Computed values

With DFT-r2SCAN, we obtain for Ti4CoHg3 (P4/mmm) a crystal density of 10.18 g/cc, a nearest-neighbor distance averaged over all atoms of 2.809 angstrom and a mean distance between the mercury site and the 14 closest atoms of 3.098 angstrom.